Computed values

HSE06 on r²SCAN geometries predicts that an H atom (neighbours Ga at 1.68 Å (which has 4 O), Ga at 1.81 Å (4 O); nearest O at 2.44 and 2.45 Å) at interstitial H (charge -1; as H on metal; nearest metals Ga at 1.7 Å, Ga at 1.8 Å, Ga at 2.8 Å, Ga at 3.0 Å and Ga at 3.6 Å) in amorphous Ga-Zn oxide (Ga:Zn = 5:1) (remark: such values missed their lab check, which had only other elements; a learned potential made the glass; usually not the lowest form at this charge; includes a lasting rearrangement of the glass) has a quadrupole coupling C_Q of ²H of 0.070 MHz and a field-gradient asymmetry η of 0.16.

HSE06 on r²SCAN geometries gives an H atom (neighbours Zn at 1.74 Å (which has 4 O), In at 1.85 Å (4 O); nearest O at 2.42 and 2.50 Å) at an O vacancy with one H 2.4 Å away (charge -1; as H on metal; the missing O was bonded to 2 Ga and 1 Zn; the metals nearest to the vacant site are Zn at 1.4 Å, Ga at 1.4 Å, Ga at 2.0 Å, Zn at 3.4 Å and Zn at 3.7 Å) in a-InGaZnO₄ cooled at a rate of 3 × 10¹² K/s (remark: such values missed their lab check, which had only other elements; a learned potential made the glass; it may ionize in a larger cell; metals trap two of the electrons, and in HSE06 such forms are almost never as stable as charge +1; the sign means little, as η is near 1) a quadrupole coupling C_Q of ²H of 0.040 MHz and a field-gradient asymmetry η of 0.92.

r²SCAN gives an H atom (neighbours In at 1.84 Å (which has 5 O), Zn at 2.12 Å (4 O), In at 2.30 Å (4 O); nearest O at 2.45 and 2.53 Å) at an O vacancy with one H 2.1 Å away (charge -1; as H on metal; the missing O was bonded to 3 In and 1 Zn; the metals nearest to the vacant site are Zn at 1.7 Å, In at 1.7 Å, In at 2.1 Å, In at 2.6 Å and Zn at 3.6 Å) in amorphous In-Ga-Zn oxide (In:Ga:Zn = 2:1:2) (remark: such values missed their lab check, which had only other elements; a learned potential made the glass; it may ionize in a larger cell; metals trap two of the electrons, and in HSE06 such forms are almost never as stable as charge +1) a quadrupole coupling C_Q of ²H of 0.039 MHz and a field-gradient asymmetry η of 0.56.

HSE06 on r²SCAN geometries predicts that an H atom (of a hydroxyl; nearest O at 0.972 and 2.09 Å; its O has Zn at 2.00 Å (which has 4 O), Zn at 2.08 Å (4 O), Zn at 2.10 Å (4 O)) at interstitial H (charge -1; as a hydroxyl; nearest metals In at 2.5 Å, Zn at 2.5 Å, Zn at 2.6 Å, Zn at 2.6 Å and Zn at 2.7 Å) in amorphous In-Zn oxide (In:Zn = 1:3) (remark: such values missed their lab check, which had only other elements; a learned potential made the glass; it may ionize in a larger cell; metals trap two of the electrons, and in HSE06 such forms are almost never as stable as charge +1; includes a lasting rearrangement of the glass) has a quadrupole coupling C_Q of ²H of 0.273 MHz and a field-gradient asymmetry η of 0.05.

LAK on r²SCAN geometries gives an H atom (of a hydroxyl; nearest O at 1.002 and 1.59 Å; its O has Zn at 2.04 Å (which has 5 O), Zn at 2.04 Å (4 O), Zn at 2.09 Å (4 O)) at interstitial H (charge -1; as a hydroxyl; nearest metals Zn at 2.3 Å, Zn at 2.5 Å, Zn at 2.5 Å, Zn at 2.6 Å and Ga at 2.9 Å) in amorphous In-Ga-Zn oxide (In:Ga:Zn = 1:1:4) (remark: such values missed their lab check, which had only other elements; a learned potential made the glass; it may ionize in a larger cell; metals trap two of the electrons, and in HSE06 such forms are almost never as stable as charge +1; includes a lasting rearrangement of the glass) a quadrupole coupling C_Q of ²H of 0.182 MHz and a field-gradient asymmetry η of 0.06.

r²SCAN predicts that an H atom (of a hydroxyl; nearest O at 0.996 and 1.58 Å; its O has Zn at 2.00 Å (which has 5 O), Zn at 2.03 Å (4 O), Zn at 2.04 Å (3 O)) at interstitial H (charge -1; as a hydroxyl; nearest metals Zn at 2.2 Å, Ga at 2.5 Å, Zn at 2.5 Å, Zn at 2.7 Å and Ga at 3.0 Å) in non-crystalline Ga-Zn oxide of metal composition Ga:Zn = 1:1 (remark: such values missed their lab check, which had only other elements; a learned potential made the glass; metals trap two of the electrons) has a quadrupole coupling C_Q of ²H of 0.202 MHz and a field-gradient asymmetry η of 0.10.

LAK on r²SCAN geometries predicts that an H atom (neighbours Ga at 1.57 Å (which has 4 O), In at 2.08 Å (5 O); nearest O at 2.54 and 2.56 Å) at interstitial H (charge -1; as H on metal; nearest metals Ga at 1.6 Å, In at 2.1 Å, Ga at 3.0 Å, Ga at 3.0 Å and Ga at 3.3 Å) in non-crystalline In-Ga oxide of metal composition In:Ga = 1:5 (remark: such values missed their lab check, which had only other elements; a learned potential made the glass; usually not the lowest form at this charge) has a quadrupole coupling C_Q of ²H of 0.076 MHz and a field-gradient asymmetry η of 0.41.

HSE06 on r²SCAN geometries predicts that an H atom (neighbours Ga at 1.66 Å (which has 5 O), Zn at 1.84 Å (4 O); nearest O at 2.49 and 2.52 Å) at interstitial H (charge -1; as H on metal; nearest metals Ga at 1.7 Å, Zn at 1.8 Å, Ga at 2.8 Å, Ga at 3.0 Å and Ga at 3.1 Å) in a-InGaZnO (In:Ga:Zn = 1:4:1) (remark: such values missed their lab check, which had only other elements; a learned potential made the glass; usually not the lowest form at this charge) has a quadrupole coupling C_Q of ²H of 0.048 MHz and a field-gradient asymmetry η of 0.70.